{"compound": "a-In2O3", "system": "O atom (bonded to 4 In; 2.96 Å from the defect) at an O vacancy (charge +2; the missing O was bonded to 3 In; nearest metals In at 2.0 Å, In at 2.1 Å, In at 2.2 Å, In at 3.4 Å and In at 3.6 Å)", "method": "HSE06 on r2SCAN geometries", "remark": "such values missed their lab check; a learned potential made the glass", "quadrupole coupling C_Q of ¹⁷O [MHz]": -4.05}